First-principles data

When NiGdAs (P6₃/mmc, no. 194) is calculated with HSE06, the ΔHf is -1.19 eV atom⁻¹.
We ran LDA on ordered Ta₀.₅Nb₀.₅W (C2/m, no. 12) (remark: doubtful: it includes the strain energy of another functional's geometry) and found that its ΔHf is -0.05 eV atom⁻¹.
We ran r2SCAN+D3(BJ)-ATM on Sc2InN3 (C2/m) and found that its ΔHf is -1.47 eV atom⁻¹.
We ran LDA on RuSrCs₂O₆ (Fm3̄m, no. 225) and found that its ΔHf is -1.84 eV atom⁻¹.
We ran r2SCAN+rVV10 on PbLaO₂Cl (P2₁/m, no. 11) and found that its ΔHf is -2.62 eV atom⁻¹.
When Cu₂Co₃Fe (P2/m, no. 10) is calculated with PBEsol, the ΔHf is 0.14 eV atom⁻¹.
We ran HSE06 on In₂AgSbS₂ (I4̄m2, no. 119) (remark: doubtful: it includes the strain energy of another functional's geometry) and found that its ΔHf is -0.36 eV atom⁻¹.
We ran HSE06 on InZnCoZr (F4̄3m, no. 216) (remark: doubtful: it includes the strain energy of another functional's geometry) and found that its ΔHf is -0.07 eV atom⁻¹.
We ran r2SCAN on Au₄ZrMg₂Ge (P4/mmm, no. 123) and found that its ΔHf is -0.40 eV atom⁻¹.
We ran HSE06 on Ga₃VZr₂ (R3̄m, no. 166) and found that its ΔHf is -0.59 eV atom⁻¹.
We ran SG4 on Ga₂Ir (P6̄2m, no. 189) and found that its ΔHf is -0.41 eV atom⁻¹.
When ordered SrBr₁.₅Cl₀.₅ (P4̄m2, no. 115) is calculated with PBEsol, the ΔHf is -2.34 eV atom⁻¹.